Calculated properties

HSE06 gives the P<sub>N</sub>–N<sub>i</sub> center in GaN (charge 0, spin 1/2, about Cs symmetry, nucleus: Ga with 4 N at 1.90 to 1.94 Å and 1 P at 2.67 Å, 2.67 Å from the atom with the most spin, mean of 2 alike) (remark: the isotropic part lacks core polarization) a principal value of A(⁶⁹Ga) closest to zero of 32.7 MHz, a ⁶⁹Ga A-tensor eigenvalue of intermediate magnitude of 35.0 MHz and a gallium-69 hyperfine parameter along the principal axis of strongest coupling of 56.5 MHz.